DFT results

DFT (PBEsol) run on Nb₂FeB₂ (P4/mbm), neutral vacancy on the Nb sublattice, 30-atom supercell finished: electronic DOS in a window of about ±0.4 eV centered on the Fermi energy = 0.585 states/eV per atom, spin polarization around the Fermi energy = 29.69 %, net spin magnetization integrated over the cell = 5.952 μB, largest atomic spin magnetic moment = 1.490 μB
r²SCAN+rVV10 run on Heusler FeCo₂Ge (Fm3̄m), substitutional Ti on the Fe site, on 1 of 8 sublattice sites finished: electronic DOS in a window of about ±0.4 eV centered on the Fermi energy = 0.245 states/eV per atom, spin polarization around the Fermi energy = 49.70 %, net spin magnetization integrated over the cell = 44 μB, largest atomic spin magnetic moment = 3.136 μB
DFT-LDA run on IrNi7GeSi7 (Pm), Mn substituting for Ni (site 3 of 7), 14.3% Mn finished: electronic DOS in a window of about ±0.4 eV centered on the Fermi energy = 0.334 states/eV per atom
DFT (r2SCAN) run on TlSe-type In₀.₅Ga₀.₅Se, neutral vacancy on the Ga sublattice, 32-atom supercell finished: electronic DOS in a window of about ±0.4 eV centered on the Fermi energy = 0.386 states/eV per atom
SOGGA11 run on Ti₂IrPtCu₂Al₂ (P4̄m2), neutral vacancy on the Pt sublattice, 32-atom supercell finished: electronic DOS in a window of about ±0.4 eV centered on the Fermi energy = 0.596 states/eV per atom
WC run on Ca₂MgTl₄Al₂ (C2/m) finished: electronic DOS in a window of about ±0.4 eV centered on the Fermi energy = 0.425 states/eV per atom
hybrid DFT (HSE06) run on Si27PC4 (P1), close pair finished: electronic DOS in a window of about ±0.4 eV centered on the Fermi energy = 0.115 states/eV per atom
rVV10 run on ZrPtS₃Te (P3m1), neutral vacancy on the Te sublattice, 24-atom supercell finished: electronic DOS in a window of about ±0.4 eV centered on the Fermi energy = 0.386 states/eV per atom
HISS run on HfPt4In (P21/m), Fe substituting for Pt (next to 3 Hf, 1 In and 8 Pt), 1 in 16 finished: electronic DOS in a window of about ±0.4 eV centered on the Fermi energy = 0.226 states/eV per atom, spin polarization around the Fermi energy = -10.97 %, net spin magnetization integrated over the cell = 3.733 μB, largest atomic spin magnetic moment = 3.547 μB
DFT-LDA run on Pt₉Zn₂Sn (P4/mmm), substitutional Au on the Pt site (site 1 of 4), on 1 of 18 sublattice sites finished: electronic DOS in a window of about ±0.4 eV centered on the Fermi energy = 0.661 states/eV per atom
OFR2 run on Hf2S (P63/mmc) finished: electronic DOS in a window of about ±0.4 eV centered on the Fermi energy = 0.461 states/eV per atom
vdW-DF-C09 run on CsCl-type CoSi (Pm-3m), W substituting for Co, 1 in 16 finished: electronic DOS in a window of about ±0.4 eV centered on the Fermi energy = 0.693 states/eV per atom, spin polarization around the Fermi energy = -17.37 %, net spin magnetization integrated over the cell = 5.273 μB, largest atomic spin magnetic moment = 0.663 μB
DFT (PBEsol) run on ZrTiMoCu (F4̄3m), substitutional Cr on the Ti site, on 1 of 8 sublattice sites finished: electronic DOS in a window of about ±0.4 eV centered on the Fermi energy = 0.802 states/eV per atom, spin polarization around the Fermi energy = 4.97 %, largest atomic spin magnetic moment = 1.795 μB
hybrid DFT (HSE06) run on MnAu₂Al (P6₃/mmc), neutral vacancy on the Al sublattice, 32-atom supercell finished: electronic DOS in a window of about ±0.4 eV centered on the Fermi energy = 0.246 states/eV per atom, spin polarization around the Fermi energy = -1.27 %, net spin magnetization integrated over the cell = 36.12 μB, largest atomic spin magnetic moment = 4.573 μB
DFT (r2SCAN) run on Sc4Pt2PdCu (R-3m), Ag substituting for Pt, 1 in 8 finished: electronic DOS in a window of about ±0.4 eV centered on the Fermi energy = 0.610 states/eV per atom
r²SCAN+rVV10 run on CaNi₂P₄ (Fddd) finished: electronic DOS in a window of about ±0.4 eV centered on the Fermi energy = 0.367 states/eV per atom
vdW-DF2 run on Nb5Si3 (Fmmm) finished: electronic DOS in a window of about ±0.4 eV centered on the Fermi energy = 0.461 states/eV per atom
optB88-vdW run on ZrSn2Se6 (P-31c) finished: electronic DOS in a window of about ±0.4 eV centered on the Fermi energy = 0.367 states/eV per atom
hybrid DFT (HSE06) run on Rh₈LiSn₁₅ (Imm2) finished: electronic DOS in a window of about ±0.4 eV centered on the Fermi energy = 0.329 states/eV per atom
DFT (PBEsol) run on Ta3TiV2C6 (P3m1), Si substituting for C (site 2 of 6), 1 in 24 finished: electronic DOS in a window of about ±0.4 eV centered on the Fermi energy = 0.390 states/eV per atom
r²SCAN+D3(BJ) run on TaMo3S6Se2 (P-6m2), Cl substituting for S (site 3 of 3), 1 in 18 finished: electronic DOS in a window of about ±0.4 eV centered on the Fermi energy = 0.344 states/eV per atom
hybrid DFT (HSE06) run on Ti₄PdS₈ (C2/m), neutral Pd self-interstitial, 26-atom supercell finished: electronic DOS in a window of about ±0.4 eV centered on the Fermi energy = 0.214 states/eV per atom
DFT (PBEsol) run on BaSrSi₃ (Amm2) finished: electronic DOS in a window of about ±0.4 eV centered on the Fermi energy = 0.481 states/eV per atom
DFT (r2SCAN) run on Pd₆Ni₂AgSn₃ (C2/m) (remark: doubtful: the average over energy may be far from the value at the Fermi level itself, and can even change the other way) finished: electronic DOS in a window of about ±0.4 eV centered on the Fermi energy = 0.339 states/eV per atom
DFT (PBEsol) run on La₂Zn₅Sn (P2₁/m), neutral Zn-on-Sn antisite defect, 32-atom supercell finished: electronic DOS in a window of about ±0.4 eV centered on the Fermi energy = 0.556 states/eV per atom
DFT (r2SCAN) run on Ti₃Cu₂AgAl₉ (R3) finished: electronic DOS in a window of about ±0.4 eV centered on the Fermi energy = 0.555 states/eV per atom, ΔE_mix vs. P3m1 TiCuAl₃ and P3m1 TiAgAl₃ = 3.908 meV per atom
HSE12s run on Mg₃ZnN (Pm3̄m) finished: electronic DOS in a window of about ±0.4 eV centered on the Fermi energy = 0.264 states/eV per atom, shear modulus (VRH average) = 51.86 GPa, Hill-averaged Young's modulus = 126.8 GPa, c11 = 128.6 GPa, c12 = 49.89 GPa, c44 = 62.40 GPa
DFT (PBEsol) run on Fe3Al (Fm-3m), Ga substituting for Al, 1 in 8 finished: electronic DOS in a window of about ±0.4 eV centered on the Fermi energy = 1.020 states/eV per atom, spin polarization around the Fermi energy = -20.27 %, net spin magnetization integrated over the cell = 46.3 μB, largest atomic spin magnetic moment = 2.368 μB
hybrid DFT (HSE06) run on SrIn6Ga2 (P4/mmm), Pb substituting for Ga, 1 in 8 (remark: doubtful) finished: electronic DOS in a window of about ±0.4 eV centered on the Fermi energy = 0.373 states/eV per atom
r²SCAN+SOC run on WPt₉Cu₂ (P4/mmm), neutral vacancy on the Pt sublattice (site 1 of 4), 48-atom supercell finished: electronic DOS in a window of about ±0.4 eV centered on the Fermi energy = 0.842 states/eV per atom
DFT-LDA run on SrMg₆In₆ (C2/m), neutral vacancy on the Mg sublattice (site 2 of 3), 26-atom supercell finished: electronic DOS in a window of about ±0.4 eV centered on the Fermi energy = 0.439 states/eV per atom
DFT (r2SCAN) run on CaMgScIn (F4̄3m), substitutional Zr on the Sc site, on 1 of 8 sublattice sites finished: electronic DOS in a window of about ±0.4 eV centered on the Fermi energy = 0.632 states/eV per atom